hexagonal SnIn2Fe6Sb (P-6m2, hexagonal), in the unit cell of Pd6In2SnSb by GAM → density of states within about 0.2 eV of the Fermi level 0.950 states/eV per atom, spin polarisation near the Fermi level -65.76 %, largest spin moment on one atom 2.989 μB
Ta7Pt6 (R-3m) by MACE-MPA-0 (machine-learned potential) (remark: without LO-TO splitting) → highest zone-center phonon 230 cm-1
Pd2CuSn (P4/mmm) by r²SCAN → density of states within about 0.2 eV of the Fermi level 0.393 states/eV per atom, mean Fermi velocity 6.904 10⁵ m/s, shear modulus (Hill average) 50.08 GPa, Young's modulus (Hill average) 135.8 GPa, elastic constant C11 203.8 GPa, elastic constant C12 124.9 GPa
MgHgZnTe3 (Imm2) by GLLB-SC → hole mass (harmonic mean over directions) 0.245 m_e
cubic InSc3O (Pm-3m, cubic) by LAK → density of states within about 0.2 eV of the Fermi level 0.727 states/eV per atom
monoclinic Sn3Se4 (C2/m, monoclinic), pressure: 4.5 GPa by r²SCAN → density of states within about 0.2 eV of the Fermi level 0.325 states/eV per atom
rhombohedral MoMn2N (R-3m, rhombohedral) by PET-OMat-S (machine-learned potential) (remark: not the ground state) → elastic Debye temperature 317.1 K
monoclinic Co2Au2TeO6 (C2/m, monoclinic), ε_biax = +4.5% in the (010) plane by HSE → calculated band gap 1.05 eV
Tl3SbF6 (R3) by RS-DDH → calculated smallest direct gap 5.789 eV
triclinic C8H6N2O2Se4 (P-1, triclinic), pressure: 1.5 GPa by r²SCAN+D3(BJ) → lattice constant a 4.576 Å, lattice constant b 5.812 Å, lattice constant c 10.16 Å, density 3.030 g/cm³, mean distance to the nearest neighbour 1.319 Å, mean distance from the Se site to its first shell of neighbours 1.849 Å
Hf3VS2Se6 (P3m1) by rev-vdW-DF2 → density of states within about 0.4 eV of the Fermi level 0.318 states/eV per atom, spin polarisation near the Fermi level 60.27 %, largest spin moment on one atom 1.258 μB
orthorhombic W2TaB4 (Immm, orthorhombic), [100]–[010] shear strain: +1.12% by GGA-PBEsol → density of states within about 0.2 eV of the Fermi level 0.306 states/eV per atom, energy relative to the unstrained cell 1.020 meV/atom, shear stress 2.993 GPa
Zr2S3Se (Fmm2), at 12 GPa by HSE06+D3(BJ) → calculated band gap 0.00 eV
triclinic MgP4O8 (P-1, triclinic) by r²SCAN+D3(BJ) → volume 12.6 Å³/atom
monoclinic Au2Ca4S (P21/m, monoclinic) by MACE-MPA-0 (machine-learned potential) → lowest optical phonon at the zone centre (negative if imaginary) -85.39 cm⁻¹
orthorhombic FeAl2V (Cccm, orthorhombic) by SevenNet-0 (machine-learned potential) (remark: doubtful: it relaxed to a cell whose proportions differ from the given one's by over 8%) → bulk modulus 151 GPa
tetragonal Bi2SnGaAl (P42/mmc, tetragonal) by PBEsol+D3(BJ) → density of states within about 0.4 eV of the Fermi level 0.500 states/eV per atom
SnAu2SbBi2 (Cm), at 2 GPa by HISS+SOC (remark: doubtful: the k-mesh, or the interpolation on it, may be too coarse) → density of states within about 0.2 eV of the Fermi level 0.326 states/eV per atom
triclinic C4H20Cl6Ir2O6 (P-1, triclinic), -1.5% uniaxial deformation along [100] by rVV10 → volume 11.0 Å³/atom
La6Sn3S2 (I4/mmm) by MACE-MPA-0 (machine-learned potential) → elastic constant C11 70.69 GPa, elastic constant C12 25.13 GPa, elastic constant C13 33.48 GPa, elastic constant C33 74.38 GPa, elastic constant C44 -1.58 GPa
tetragonal Fe9Co2Mn (P4/mmm, tetragonal) by GGA-PBEsol (remark: doubtful) → transverse speed of sound in a polycrystal 4.044 km/s, elastic Debye temperature 614.0 K
rhombohedral HfMg2GeO6 (R3, rhombohedral), +3.6% uniaxial deformation along [0001] by WC → electron effective mass 0.42 m_e
B5P2AsSb2 (P1), P1 order with 56% unlike pairs by r²SCAN → formation energy -0.02 eV/atom
tetragonal bismuth tantalate (I41/amd, tetragonal) by HSE (remark: doubtful: it includes the strain energy of another functional's geometry) → formation energy -2.13 eV/atom